First-principles data

Formula & Symmetry & System & Functional & Remark & Ionization potential [eV] \\
\hline
RbSb2 & C2/m & (110) surface, 4.0 Å film & HSE06 & doubtful: the k-mesh, or the interpolation on it, may be too coarse & 3.43 \\
NiCl2 & P63mc & sheet, 3 layers & MS2 & - & 7.09 \\
CdHgTe2 & No. 62 & (001) slab, film 6.0 angstroms in thickness & WC & - & 4.56 \\
Rb2NaRhCl6 & No. 164 & (10-10) slab, film 18.0 angstroms in thickness & r²SCAN & - & 5.61 \\